First-principles data

At the RPBE + transition-state theory with r²SCAN vibrations level, LuAl₂ (No. 227) (0.2 at.% excess Al) (remark: the same calculation in r2SCAN missed its lab check on diffusion in compounds; a lower path may exist) shows an Arrhenius activation energy of the Al net-transport diffusion coefficient (not the tracer one) at 300 °C of 2.47 eV, a base-10 logarithm of the net-transport diffusion coefficient of aluminum, as distinct from its tracer value, in cm²/s at 100 °C of -32.9, a base-10 logarithm of the net-transport diffusion coefficient of aluminum, as distinct from its tracer value, in cm²/s at 300 °C of -22.9 and a base-10 logarithm of the net-transport diffusion coefficient of aluminum, as distinct from its tracer value, in cm²/s at 400 °C of -19.5.